Calculated properties

Formula  Space group  Case  Theory  Remark  Result  experiment
PbTi2  Cmcm, orthorhombic  -  HSE  doubtful: it relaxed to a cell whose proportions differ from the given one's by over 8%  lowest optical phonon at the zone centre (negative if imaginary) 75.66 cm⁻¹  -
GaBa  R-3m, rhombohedral  +3% uniaxial strain along [11-20]  GGA-PBEsol  without LO-TO splitting  top optical phonon 213 cm⁻¹  -
ordered In0.4Al0.6As  Imm2, orthorhombic  -  PET-MAD-S 1.6 (machine-learned potential)  -  bulk modulus 63 GPa  -
In4BSb5  Imm2, orthorhombic  -0.5% biaxial strain in the (001) plane  r²SCAN  without LO-TO splitting  top optical phonon 525 cm⁻¹  -
ordered CdS0.2Te0.8  I-4m2, tetragonal  -  GGA-PBEsol  without LO-TO splitting  top optical phonon 231 cm⁻¹  -
AgCaSeBr  R-3m, rhombohedral  on the lattice of CaAgSeI  HSE06+D3  -  lowest optical phonon at the zone centre (negative if imaginary) 31.27 cm⁻¹  -
Ni3PtSi2  P4mm, tetragonal  -  r²SCAN  -  resistivity times mean free path, ρλ (along c) 34.34 10⁻¹⁶ Ω m²  -
RbFeS2  C2/c  on the lattice of RbFeSe2  GGA-PBEsol  -  net moment 0.00 μB per atom  -
CaVBr5Cl  P1  -  rVV10  -  energy of formation -1.56 eV per atom  -
Zn2HgCdS4  P-42m, tetragonal  -  GLLB-SC  -  mean electron mass 0.15 electron masses  -
Rh2CaMgGe2  P4mm, tetragonal  -  r²SCAN  -  density 6.118 g/cm³; mean distance to the nearest neighbour 2.629 Å; lattice constant a 4.104 Å; lattice constant c 6.697 Å; mean distance from the Mg site to its 18 nearest neighbours 3.412 Å  -
L10 AlTi  -  -3% uniaxial strain along [001], other dimensions held  DFT-LDA  without LO-TO splitting  top optical phonon 341 cm⁻¹  -
AlIn2ScN4  R-3m, rhombohedral  +3.6% biaxial strain in the (0001) plane, other dimensions held  HSE  -  theoretical band gap 2.36 eV  -
AgZnSr2P2  P-6m2, hexagonal  -  HSE  doubtful: it includes the strain energy of another functional's geometry  energy of formation -0.72 eV per atom  -
Mn2N  P63/mmc  -  vdW-DF  -  theoretical band gap 0.00 eV  -
BiBa3O  Pm-3m, cubic  -  r²SCAN  -  theoretical band gap 0.00 eV  -
NbSrNO2  I4cm, tetragonal  -1% uniaxial strain along [110]  r²SCAN  without LO-TO splitting  top optical phonon 926 cm⁻¹  -
wurtzite GaP  P6_3mc, hexagonal  +3.6% biaxial strain in the (10-10) plane  DFT-LDA  -  energy relative to the unstrained cell 29.45 meV/atom; mean in-plane stress, positive in tension 6.219 GPa  -
CdAgBi  P63mc  -  r²SCAN  -  lowest optical phonon at the zone centre (negative if imaginary) 35.16 cm⁻¹  -
zinc-blende CdSe  F-43m  +3% uniaxial strain along [110]  N12  without LO-TO splitting  top optical phonon 162 cm⁻¹  unstrained CdSe (zincblende, F-43m): zone-centre TO phonon 169 cm⁻¹ (300 K)
In3BP4  Amm2  on the lattice of Ga3BP4  HSE  -  mean distance to the nearest neighbour 2.150 Å; mean distance from the In site to its 4 nearest neighbours 2.381 Å  -
In2PbCl6  R3  -  r2SCAN+rVV10  -  mean electron mass 1.27 electron masses  -
Ga4InP4Sb  R3m, rhombohedral  -  GGA-PBEsol  -  density of states within about 0.2 eV of the Fermi level 0.152 states/eV per atom  -
BiCaO3  R3, rhombohedral  -  r2SCAN+D3(BJ)-ATM  -  volume 14.7 Å³ per atom  -
Zn3MgTe3Se  Amm2, orthorhombic  -  optB88-vdW  -  energy of formation -0.60 eV per atom  -
Mo4N3  I4/mmm, tetragonal  -  HISS  -  density of states within about 0.2 eV of the Fermi level 0.609 states/eV per atom  -
RhNiCu2  Fm-3m  on the lattice of RhNiZn2  mBEEF  -  net moment 0.34 μB per atom  -
Al3NbTi2  P-3m1, trigonal  -  r²SCAN  -  resistivity times mean free path, ρλ (along c) 13.85 10⁻¹⁶ Ω m²  -
ordered Ba0.5Sr0.5Te  P4/mmm, tetragonal  at 1 GPa  B3PW91  -  theoretical smallest direct gap 2.742 eV  -
InAlGa2P3As  Pm  -  MACE-MPA-0+D3(BJ) (machine-learned potential)  -  highest zone-centre vibration of the computed cell 427.7 cm⁻¹; energy of mixing from InGa3P3As and InAl3P3As in the Amm2 structure -0.500 meV/atom  -
PtV3S3Se5  P3m1, trigonal  -  r²SCAN  -  net moment 0.26 μB per atom  -
BSeF  R3m, rhombohedral  -  rev-vdW-DF2  -  mean electron mass 0.40 electron masses  -